First-principles data

* TmAcWO6 [P312], Nb on W's site: HSE (remark: 4f levels left out) (+/−) thermodynamic transition level above the valence band edge 1.17 eV, (+/−) thermodynamic transition level below the conduction band edge 3.51 eV
* Cd0.938Pd0.062Se [P63mc], random alloy: HSE theoretical electronic band gap 0.80 eV